r2SCAN+rVV10 predicts that Ba2Sr3Bi3 in P63/mcm has a magnetisation μ0M of 0.032 T and a Fermi-level spin polarization of -4 %.